Compound, Symmetry, Case, Functional, Remark, Result
α-quartz silicon(IV) oxide, P3_221, "Al_{Si}-N_{O} pair, charge 0, spin 1, about C1 symmetry, nucleus: O with 1 Si at 1.59 Å and 1 Al at 1.70 Å, 2.71 Å from the atom with the most spin", r2SCAN on HSE06 geometries, in a test radical the isotropic part was over 25% off the all-electron value, isotropic ¹⁷O hyperfine coupling a -9.02 MHz; axial ¹⁷O hyperfine coupling b (A∥ = a + 2b) -5.55 MHz
monoclinic HfO2, P21/c, "Ni on Hf's site, charge +2, spin 1, about C1 symmetry, nucleus: O with 3 Hf at 2.14 to 2.20 Å, 2.58 Å from the atom with the most spin", HSE06, "a lower, rearranged state exists", isotropic ¹⁷O hyperfine coupling a -25.2 MHz; axial ¹⁷O hyperfine coupling b (A∥ = a + 2b) -60.3 MHz; quadrupole coupling eQVzz/h of ¹⁷O -12.7 MHz; field-gradient asymmetry η 0.03; net spin on the atom (in its Voronoi cell) 0.771 electrons; net s spin on the atom (in its PAW sphere) 0.012 electrons